Calculated properties

Co2Rh2Ru (P3m1)
functional: MACE-MPA-0 (machine-learned potential)
G_Hill: 120.3 GPa
E_VRH: 310.3 GPa
single-crystal elastic constant C11: 455.6 GPa
single-crystal elastic constant C12: 174.0 GPa
single-crystal elastic constant C13: 138.8 GPa
single-crystal elastic constant C33: 404.2 GPa

GaAlNP (Pmn21)
functional: DFT-PBEsol
G_Hill: 56.57 GPa
E_VRH: 145.7 GPa
Poisson's ratio from the Hill-averaged bulk and shear moduli: 0.288
HV (empirical estimate): 8.542 GPa

Al4Pt4Ba (I4/m)
functional: PET-MAD-S 1.6 (machine-learned potential)
G_Hill: 42.75 GPa
E_VRH: 113.6 GPa
single-crystal elastic constant C11: 144.6 GPa
single-crystal elastic constant C12: 98.69 GPa
single-crystal elastic constant C13: 66.56 GPa
single-crystal elastic constant C33: 254.4 GPa

InHf2Zr3N4 (C2/m)
functional: PET-MAD-S 1.6 (machine-learned potential)
G_Hill: 78.18 GPa
E_VRH: 202.6 GPa
maximum phonon frequency at Γ (simulation cell): 695.3 cm-1
energy relative to the composition-weighted average of InHf5N4 and InZr5N4 in their C2/m forms: -11.52 meV atom⁻¹
Poisson's ratio from the Hill-averaged bulk and shear moduli: 0.296
longitudinal sound speed in the polycrystalline material: 5.460 km/s